First-principles data

Formula, System, Theory, Remark, Length of the O–O bond [Å], O-C bond distance [Å], Acceptor···H separation in the H bond accepted from O–H [Å], Vertical position with respect to the top non-H surface atom prior to adsorption [Å]
OH-terminated α-cristobalite SiO2(101) bearing 4.9 single Si–OH groups per square nanometer, "O atom (in C3H9O4Si; bonded to O and C; accepting an H bond from O) of the adsorbed product of the step O-SiMe2(OMe)* + O3 → O-SiMe(OMe)(OOOMe)* (earlier: SiMe2(OMe)2 binds at O-H and loses OMe as MeOH), coverage 0.61 per nm²", r2SCAN+rVV10, the product may have lower forms, 1.43, 1.43, 1.97, 1.1